Computed values

Formula & System & Theory & Frequency below which heat is carried (50%) [cm-1] & Frequency below which heat is carried (90%) [cm-1] \\
\hline
kosmochlor (NaCrSi2O6) & T/K = 300 & r2SCAN+U & 83 & 292 \\